Computed values

MoCl2(a) + H(a) → MoCl(a) + HCl(a) on tetragonal MoSi2(112) (Si-terminated) | optB88-vdW//rev-vdW-DF2 (remark: this method puts whole depositions too far uphill) | ΔE of reaction with adsorbates at infinite separation 1.56 eV
a free-standing (-101) film of 8 cation layers cut from monoclinic (P21/c) ZrO2, with 3 × (O replaced by 2 F) on each face per 35 Å² cell | r2SCAN+rVV10 (remark: not checked against measurements) | average bond length of surface F bonded to 1 cation 1.90 Å | mean QTAIM charge of surface fluorine bonded to 1 cation -0.68 e | mean bond length of surface fluorine with 2 cation neighbours 2.14 Å | average net atomic charge (Bader) of surface fluorine with 2 cation neighbors -0.75 e | mean bond length of surface oxygen with 3 cation neighbours 2.08 Å | average net atomic charge (Bader) of surface oxygen with 3 cation neighbors -1.28 e
alpha-quartz SiO2, B interstitial, charge -1 | r²SCAN (remark: such values missed their lab check) | initial-state chemical shift of the oxygen 1s binding energy, referenced to the perfect lattice, for the atom with the higher value of 2 distinct kinds lying 3.1 Å from the centre of the defect -0.73 eV | initial-state shift in O 1s core-electron binding energy (ΔCEBE) from its perfect-crystal value, for a single atom 3.4 Å from the defect center -0.84 eV | initial-state O 1s core-level binding-energy shift relative to the perfect crystal (single atom 3.6 Å from the defect center, lower value of the 2 inequivalent sites at that distance) -0.93 eV | initial-state chemical shift of the oxygen 1s binding energy, referenced to the perfect lattice, for the atom with the higher value of 2 distinct kinds lying 3.6 Å from the centre of the defect -0.80 eV | initial-state shift in O 1s core-electron binding energy (ΔCEBE) from its perfect-crystal value, for a single atom 4.1 Å from the defect center -2.13 eV
tetragonal (P42/nmc) Hf0.5Zr0.5O2 with Ti on 6.25% of the cation sites, clamped to the polar phase's (111) plane at -1% biaxial strain, in its own lowest orientation, one quasi-random Hf15Zr15Ti2O64 cell | r2SCAN+rVV10 (remark: this method missed its lab check; the tetragonal cell is distorted, and is tetragonal only on average) | orientationally averaged static dielectric constant, clamped cell 37.6 | static ε^S33 in the film frame, fourfold axis at ~55° to the film normal 29.8 | smallest principal component of the clamped static dielectric tensor 19.4 | intermediate principal clamped static permittivity ε^S 33.6 | highest principal static relative permittivity at constant strain 59.8
beta-Si3N4 (space group P63/m), P on Si's site next to interstitial O, in its lowest form at each charge | HSE06 (remark: not checked against measurements) | hydrostatic strain-induced shift in formation energy for charge state q = -1 at ΔV/V = -1.5%, with EF at the valence band maximum 45 meV | hydrostatic strain-induced shift in formation energy for charge state q = -1 at ΔV/V = +1.5%, with EF at the valence band maximum -54 meV | formation energy at -2% (001) biaxial strain relative to the unstrained crystal, charge state -1, Fermi level at the valence band maximum 285 meV | formation energy at +2% (001) biaxial strain relative to the unstrained crystal, charge state -1, Fermi level at the valence band maximum -393 meV | strain-induced shift in formation energy for the lowest-energy defect orientation, uniaxial stress along [100], -1% strain, q = -1, EF = E_VBM 23 meV | strain-induced shift in formation energy for the lowest-energy defect orientation, uniaxial stress along [100], +1% strain, q = -1, EF = E_VBM -72 meV
gas-phase reaction CH3C(CH2)OH → CH3C(CH2)O + H | RPBE//PBE0-D3(BJ) | enthalpy change for the reaction at 298 K 320.1 kJ/mol
breakdown of SiBr3CH3 already adsorbed on tungsten (110) into SiBr3* and CH3* | harmonic transition-state theory on r2SCAN+rVV10//rev-vdW-DF2 (remark: the same calculation in rev-vdW-DF2 missed its lab check on barriers; the path may rise further; only an estimate, as no saddle converged; further bonds break past the saddle) | log10 of the forward rate constant in s⁻¹ at 200 °C 11.0 | log10 of the forward rate constant in s⁻¹ at 300 °C 11.2 | log10 of the forward rate constant in s⁻¹ at 400 °C 11.4 | log10 of the reverse rate constant in s⁻¹ at 300 °C, per site at unit coverages -5.3 | log10 of the reactive sticking probability at 300 °C 0.0
gaseous Zr(NHMe)4, name: tetrakis(methylamido)zirconium | r2SCAN-D4//ωB97X-D3(BJ) (remark: not checked against measurements) | vertical ionization energy 7.21 eV | adiabatic ionization energy (AIE) 6.87 eV
[Al(C5H7O2)(OH)(H2O)3]⁺(aq), octahedral, singlet, ligand bound by 2 carbonyl O; ligand, in any protonation state: acetylacetonate | ωB97M-V/SMD//B3LYP-D4 with no outer waters | HOMO energy -9.201 eV | E_LUMO (possibly a diffuse state) 0.435 eV | ΔG_solv (implicit solvent) -293.2 kJ/mol | magnitude of the dipole moment with the center of mass as origin 7.44 D
gas-phase dissociative ionization e⁻ + TiEtCl2 → TiEtCl⁺ + Cl + 2 e⁻ | r2SCAN-D4//ωB97X-D3(BJ) (remark: not checked against measurements) | 0 K thermochemical limit for the reaction 11.71 eV
the reaction Al(N(CH3)2)2* + TiBr4* → Al(N(CH3)2)2Br* + TiBr3* on Al-terminated Al3Ti(110) | rev-vdW-DF2 | stretched Ti-Br bond length in the TS geometry (bond breaking) 2.73 Å | Al-Br bond length in the transition state (forming bond) 3.07 Å | TS imaginary mode frequency with a frozen slab (absolute value) 39 cm⁻¹ | Bader charge on the adsorbate in the transition state (net) -2.18 e | zero-point energy correction to the forward activation energy 0.01 eV
aqueous cleavage of the Al-O bond of [Al(OH)(H2O)4-OH2]²⁺ by water, 3 further explicit waters, in pure water, water exchange | DLPNO-CCSD(T)/CBS//B3LYP-D4 plus ωB97M-V/SMD solvation (remark: this method missed its lab check; continuum solvation is poor at so high a charge; ωB97M-V's barriers on metals are below measured ones) | Gibbs energy of activation at 25 °C taken as the largest increase from the reactants or any preceding minimum 29.1 kJ/mol | base-10 logarithm of the per-bond Eyring rate (s⁻¹) in neat water at 25 °C 7.7
single Co atom on free-standing graphene with a V4 pore formed by removing a C atom together with its three nearest neighbours, 6 rim atoms each capped by one H | rev-vdW-DF2 on r2SCAN+rVV10 geometries (remark: not checked against measurements; leaving the opening costs more) | Eb for penetration through the sheet, from the landing site 0.72 eV
F_O in amorphous In-Ga-Zn-O (In:Ga:Zn = 2:3:1), at an O site originally bonded to Ga at 1.87 Å, In at 2.12 Å, In at 2.14 Å, Fermi level at the conduction band minimum, against ½F2 and ½O2 | HISS (remark: a learned potential made the glass; not checked against measurements; one site in one model) | E^f (q = +1) -0.80 eV
gas-phase reaction ZrF(OH)3 → ZrF(OH)2 + OH | CCSD(T)//PBE0-D3(BJ) (remark: not checked against measurements) | bond dissociation enthalpy at 298 K 525.8 kJ/mol
amorphous Al2O3 with 7.2 OH per nm², carrying the product of O-H* + MoOCl4 → O-MoOCl3* + HCl, reaction MoOCl3* + H2 → MoHCl3(OH)*, 1.11 nm² cell | r2SCAN+rVV10 (remark: not checked against measurements; one patch of a glass that a learned potential made; the slab has a lower form) | reaction barrier from the adsorbed state 1.95 eV | energy of the transition state with respect to the separated reactants 1.81 eV | annealed-surface reaction energy, separated reactants to adsorbed products 0.35 eV
NH3(ads) → NH2(ads) + H(ads) on Ir(111) at a F precoverage of 7.8 nm⁻², 1.03 nm² cell | optB88-vdW//rev-vdW-DF2 (remark: the same calculation in rev-vdW-DF2 missed its lab check on clean surfaces' barriers; any barrier to entering the layer is left out) | transition-state level on the energy profile, with the gas-phase reactant as zero -0.57 eV
gas-phase dissociative ionization e⁻ + CoCp(NH3) → CoCp⁺ + NH3 + 2 e⁻ | r2SCAN-D4//ωB97X-D3(BJ) (remark: not checked against measurements) | 0 K thermochemical limit for the reaction 8.20 eV
amorphous InGaZnO4 of low density (5.24 g/cm³), Zn atom (with a share of the trapped electrons; neighbours O at 2.03, 2.13 and 2.15 Å; nearest metal Ga at 2.51 Å; 1.64 Å from the defect) at an O vacancy holding one H (charge -1; as H on metal; the missing O was bonded to 1 Ga and 2 Zn; nearest metals Zn at 1.6 Å, Ga at 1.7 Å, Zn at 2.1 Å, Zn at 2.8 Å and Zn at 3.7 Å) | r2SCAN ΔSCF (remark: not checked against measurements; a learned potential made the glass; it may ionize in a larger cell; metals trap two of the electrons, and in HSE06 such forms are almost never as stable as charge +1; without the cell's charged background, about 0.2 eV higher per unit of positive charge) | XPS chemical shift ΔEb of the Zn 2p level relative to its mean in the defect-free film -0.05 eV
ordered In0.75Al0.25As (space group P-43m, cubic), N incorporated on the As sublattice, an ordered alloy, in the growth that favours it most, with chemical potentials relative to the elements of -2.13 eV for N and 0 eV for As | r2SCAN+rVV10 with HSE06 band edges (remark: the defect may not keep this charge in a larger cell; not checked against measurements) | formation energy in the -1 charge state with the Fermi level at the valence band maximum 5.10 eV
the reaction Ta(N(CH3)2)2* → Ta(CH3NCH2)(N(CH3)2)* + H* on Si-terminated TaSi2(10-12) | harmonic transition-state theory on optB88-vdW//rev-vdW-DF2 (remark: the same calculation in rev-vdW-DF2 missed its lab check on barriers; the barrier may be too low, as DFT didn't follow the whole path) | log10 of the forward rate constant in s⁻¹ at 200 °C 0.2 | log10 of the forward rate constant in s⁻¹ at 300 °C 2.4 | log10 of the forward rate constant in s⁻¹ at 400 °C 3.9 | log10 of the reverse rate constant in s⁻¹ at 300 °C, per site at unit coverages 2.7
beta1-ZnNi (space group P4/mmm, tetragonal), (101) top surface, current along [010], single crystal with fully diffuse surfaces | r2SCAN + a Boltzmann size-effect model (remark: not checked against measurements; its bulk resistivity comes from a calculation that missed its lab check) | thin-film resistivity at 295 K and 5 nm thickness 15.8 μΩ·cm | thin-film resistivity at 295 K and 10 nm thickness 11.2 μΩ·cm | thin-film resistivity at 295 K and 20 nm thickness 8.43 μΩ·cm
AlClI2 adsorbed on Al-terminated γ-TiAl(110) | rev-vdW-DF2 (remark: this method missed its lab check) | Ead (negative = bound) -2.23 eV | formation energy relative to Al(s), HCl(g), HI(g) and H2(g) -5.03 eV
the reaction CNH2* → CNH* + H* on Ni(111) | harmonic transition-state theory on rev-vdW-DF2 (remark: this method missed its lab check on barriers) | log10 of the forward rate constant in s⁻¹ at 200 °C -0.2 | log10 of the forward rate constant in s⁻¹ at 300 °C 2.0 | log10 of the forward rate constant in s⁻¹ at 400 °C 3.5 | log10 of the reverse rate constant in s⁻¹ at 300 °C, per site at unit coverages 1.6